Calculated properties

Crystal	Space group	Functional	Result	experiment
tetragonal AgAlSnO4	I-4	r2SCAN	density 4.754 g/cm³; mean distance to the nearest neighbour 1.901 Å; lattice constant a 5.152 Å; lattice constant c 25.07 Å; mean distance from the Sn site to its 4 nearest neighbours 1.955 Å	-
YAG (Y3Al5O12)	-	r2SCAN	density 4.552 g/cm³; mean distance to the nearest neighbour 1.864 Å; lattice constant a 12.01 Å; mean distance from the Al site to its first shell of neighbours 1.846 Å	density 4.58 g/cm³ (garnet, single crystal), a = 12.01 Å (garnet, 298 K)